DFT results

r²SCAN predicts that K₂PtTe₂ in Immm, #71 has a formation energy of -0.97 eV atom⁻¹.
HSEsol predicts that scandium digermanate (Sc₂Ge₂O₇) in Fd3̄m, #227 has a theoretical direct gap E_g^dir of 5.77 eV, a density ρ of 5.34 g/cc and an E_hull (compound itself excluded from the hull) of -11 meV/atom.
r²SCAN predicts that Sr₄Al₆O₁₂S in I4̄3m, #217 has a magnetic moment per atom of 0.00 Bohr magnetons per atom.
r²SCAN gives Pt7Ge in Fm-3m a bulk modulus of 250 GPa.
r²SCAN predicts that Y₂Ir₂Ge in Immm, #71 has an average volume per atom of 20.0 A^3/atom.
r²SCAN gives Zr₃O in R3̄c, #167 an elongation ratio of the Wulff shape of 1.07, a flatness of the Wulff construction of 1, an average surface energy γ_avg of the Wulff particle of 1.88 J m-2, a ΔE_f (5 nm particle) of -1.257 eV atom⁻¹ and a sphericity Ψ of the equilibrium particle shape of 0.96.
r²SCAN gives the (111) surface of Ba2Cu2HfSe5 in C2/m a surface formation energy of 0.41 J m-2.
r²SCAN gives CeRh₂As₂ in P4/nmm, #129 an average volume per atom of 18.3 A^3/atom.
r²SCAN gives Ba₂BiNbO₆ in R3̄, #148 a formation energy of -2.70 eV atom⁻¹.
a hydrogen-like model (on r2SCAN's band mass) predicts that a titanium substitutional on palladium in tetragonal palladium monosulfide (remark: a hydrogen-like estimate) has a donor level below the CBM of 0.02 eV and a distance of the deepest charge transition level from the closer band edge of 0.07 eV.
the study of adsorption in BEEF-vdW (on RPBE's structures) gives the (10-11) surface of Ta2GaC MAX phase in P63/mmc (slab: large) a BEEF-vdW ensemble uncertainty in the H adsorption energy of 0.06 eV.
HSE gives BaCuSe2 in P4/nmm a theoretical electronic band gap of 0.00 eV.